DFT results

A neutral gold vacancy (V_Au) in AuPdCa₂ in #123 (32-atom supercell) was studied in r2SCAN, where its average outward displacement of the defect's nearest neighbors equals 0.004 Å and its largest displacement of a host atom equals 0.022 Å.